Simulation summary

## elementary step Hf(N(CH3)2)(NH)* ⟶ Hf(NH)* + N(CH3)2* on Hf/N-terminated HfN(100)
rev-vdW-DF2 results
remark: the program warned about an electronic state
Hf-N distance in the transition state (breaking bond): 3.31 Å
magnitude of the transition state's imaginary frequency (rigid slab): 64 cm-1
net Bader charge on the adsorbate in the transition state: -0.82 e
zero-point correction to the forward barrier: -0.05 eV